NaRb5Se3 in P-62m by PBE -> calculated smallest direct gap 1.131 eV
PtTiSi in F-43m, -2.4% (001) biaxial strain by PBE -> calculated smallest direct gap 1.537 eV
Mg2GeSiO6 in Cc, -2.4% (010) biaxial strain by WC -> calculated smallest direct gap 3.428 eV
Al2GaBP4 in Cm by HSE06@PBE -> calculated smallest direct gap 1.477 eV